| compound | symmetry | theory | remark | energy of mixing from SnGe and SnC in the C2/m structure [meV/atom] |
|---|---|---|---|---|
| monoclinic Sn4Ge3C | Cm | DFT-LDA | doubtful: it includes the strain energy of another functional's geometry | 131.0 |
| Sn2GeC | C2/m | DFT-LDA | doubtful: it includes the strain energy of another functional's geometry | 167.8 |
| monoclinic Sn4GeC3 | Cm | PET-OMAD-S (machine-learned potential) | doubtful: the cell and its end members may not have kept one structure | 166.3 |